compound, space group, system, theory, calculated band gap [eV]
Cu5Ge2, R-3m, -, r²SCAN, 0.0
BaSrHfTiO6, Pmmm, -3% uniaxial strain along [001], GW (G0W0 from PBE), 3.9